DFT results

At the MACE-MPA-0 (machine-learned potential) level, NaInOS (Pmm2) shows an average volume per atom of 21.3 Å3/atom.